Simulation summary

Calculations on the initial uptake of bis(ethylcyclopentadienyl)ruthenium after the inhibitor bis(dimethylamino)dimethylsilane (100 Pa; a layer with a one-molecule gap in each cell wherever it stays) on clean Ru(0001) vs. AlN(0001) with 75% of the surface Al atoms terminated by NH2 and 25% by NH3 (p_precursor = 10 Pa) with transition-state theory on optB88-vdW//r²SCAN+rVV10 (no better than guessing on published processes) (remark: r2SCAN+rVV10 missed its lab check on sticking probabilities; first steps on ideal surfaces, not a film's selectivity; this approach missed its lab check on selectivity; uptake on AlN may be too low; uptake on Ru(0001) may be too high) yield a log10(R_Ru(0001)/R_AlN) for uptake at 150 °C of 32.4, a log10(R_Ru(0001)/R_AlN) for uptake at 250 °C of 27.1 and a log10(R_Ru(0001)/R_AlN) for uptake at 350 °C of 23.4. Calculations on gaseous Ni(PF3)2 (name: bis(trifluorophosphine)nickel) with PBE0-D3(BJ)//ωB97X-D3(BJ) (remark: not checked against measurements) yield a vertical electron affinity of 0.67 eV. With transition-state theory on ωB97M-V//r²SCAN+rVV10, we obtain for the reaction O-H* + Hf(MeCp)2Me(OMe) → O-Hf(MeCp)2Me* + MeOH (Hf(MeCp)2Me(OMe) = methoxo(methyl)bis(methylcyclopentadienyl)hafnium) on a-TiO2 (4.1 OH/nm²) (cell footprint 1.46 nm², gas pressure set to 10 Pa) (remark: r2SCAN+rVV10 missed its lab check on sticking probabilities; one patch of a glass that a learned potential made; with estimated vibrations) an Arrhenius activation energy referenced to the adsorbed state at 250 °C of 0.54 eV, a log10[k(250 °C)/s⁻¹] for the adsorbed precursor state reacting of 9.3, a common logarithm of the rate coefficient for the reverse process (per second) at 250 °C of 8.3 and a log10 of the reaction probability at 250 °C of 0.0. Calculations on an H atom (neighbours In at 1.81 Å (which has 4 O); nearest O at 2.62 and 2.73 Å) at interstitial H (charge -1; as H on metal; nearest metals In at 1.8 Å, Zn at 2.3 Å, Zn at 2.6 Å, Zn at 2.7 Å and In at 3.2 Å) in amorphous In-Zn oxide (In:Zn = 1:1) with HSE06 on r²SCAN geometries (remark: such values missed their lab check, which had only other elements; a learned potential made the glass; usually not the lowest form at this charge) yield a ²H QCC (C_Q) of 0.046 MHz and an electric field gradient asymmetry parameter of 0.13.